First-principles data

PBEsol on r2SCAN geometries run on Nb4N3 [I4/mmm], Zr_Nb, lowest-energy inequivalent site (remark: not checked against measurements) finished: defect formation energy of dissolved Zr, chemical potentials fixed by bulk Zr and bulk Nb = -1.05 eV
HSE06 hybrid DFT run on anatase titanium dioxide [I4_1/amd], Br_i, in the most stable geometry along its diffusion pathway (remark: not checked against measurements) finished: lowest principal elastic dipole moment at charge +1 and EF = Ev (positive sign: defect expands the lattice) = 14.9 eV, middle of the three eigenvalues of the elastic dipole P, charge state q = +1, Fermi level pinned at the VBM, P > 0 for expansion = 17.1 eV, highest principal component of the elastic dipole tensor, P_max (charge state +1, Fermi level at the valence band maximum, positive for expansion of the host) = 18.2 eV
CCSD(T) with measured sublimation enthalpies run on the reaction Rh(MeCp)(chd)(g) + 33/2 O3(g) → Rh(s) + C6H6(g) + 6 CO2(g) + 33/2 O2(g) + 9/2 H2O(g), chd: 1,3-cyclohexadiene finished: reaction enthalpy at 298 K = -62.54 eV
PW6B95-D3(BJ)//ωB97X-D3(BJ) run on gas-phase CH3OH activation by Co(CH2CHCH2)(CO)2 through oxidative addition to yield CoH(CH2CHCH2)(CH3O)(CO)2 (remark: the same calculation in ωB97M-V missed its lab check on transition metals' reaction enthalpies; a species has a lower, rearranged form; the path may end in a higher isomer of the product) finished: H(products) − H(reactants) at 298 K = 72.4 kJ mol⁻¹
RPBE//r2SCAN+rVV10 run on hydroxylated β-Ga2O3(010) with 5.8 terminal and 5.8 bridging OH/nm², reaction O-SnI3* + H2O → O-SnI2(OH)* + HI (co-reactant's ligand exchange; following O-H* + SnI4 → O-SnI3* + HI; the grafted Sn is bonded to one O and two OH of the surface), periodic surface cell, 1.37 nm² (remark: r2SCAN+rVV10 missed its lab check on barriers; a higher saddle may lie on the way; the barrier may be largely the molecule's release from another site; the saddle covers only part of the step) finished: Ea from the adsorbed state = 1.13 eV, ETS relative to separated reactants = 0.88 eV, effective energy barrier including the desorption step (largest climb from any state to any later state) = 1.13 eV
PW6B95-D3(BJ)//ωB97X-D3(BJ) run on reactant complex of the gas-phase protolysis SiH(N(CH3)2)3 + HCOOH → SiH(N(CH3)2)2(OCHO) + HN(CH3)2, singlet state (remark: not checked against measurements) finished: H_rel (298 K, separated reactants as zero) = -40.7 kJ mol⁻¹
r2SCAN meta-GGA run on amorphous In-Ga-Zn oxide (In:Ga:Zn = 1:2:1), O atom (neighbours Ga at 1.80 Å (which has 4 O), Zn at 1.96 Å (3 O), Ga at 2.07 Å (6 O); 2.69 Å from the defect) at an O vacancy holding two H (charge 0; as two H on metals; the missing O was bonded to 2 Ga and 1 Zn; nearest metals Ga at 1.7 Å, Zn at 2.6 Å, Ga at 2.6 Å, Ga at 3.1 Å and Ga at 3.1 Å) (remark: such values missed their lab check; a learned potential made the glass; includes a lasting rearrangement of the glass) finished: ¹⁷O quadrupole coupling constant (C_Q) = 5.45 MHz, electric field gradient asymmetry parameter = 0.54
DFT (PBEsol) run on a 3-atom Zn cluster on bare β-Mo2N(001), lowest flat-lying form finished: shortest Zn-Zn internuclear distance in the cluster = 2.75 Å, shortest distance to a surface N atom = 2.08 Å, cluster charge by Bader (QTAIM) partitioning = -0.17 e, Hirshfeld-partitioned net spin moment on the supported cluster = 0.0 μB, adhesion energy relative to the free cluster frozen in its supported geometry (positive = bound) = 4.86 eV